Calculated properties

When a (100)-oriented surface of triclinic Rb2Cu(H2P2O7)2·2H2O [P-1, triclinic] (outermost layer H (out of HO), subsurface O (out of HO) and Rb, from the bulk band edges) is calculated with DFT-r2SCAN, the ionization potential (IP) is 5.41 eV. When a (110)-oriented surface of α-PbO2-type MgF2 (outermost layer F, subsurface Mg, from the bulk band edges) is calculated with DFT-HSE06, the ionization potential (IP) is 10.29 eV. We ran r2SCAN+U on the (10-2) surface of BaMnFeF7 [P21/c] (ending in F over F, F and F, from the bulk band edges) and found that its ionization potential (IP) is 6.45 eV. We ran r2SCAN+U+rVV10 on a (0001)-oriented surface of hexagonal Br9 Cr2 Cs3 [P63/mmc, hexagonal] (outermost layer Cs, subsurface 3 Br, from the bulk band edges) and found that its ionization potential (IP) is 6.36 eV.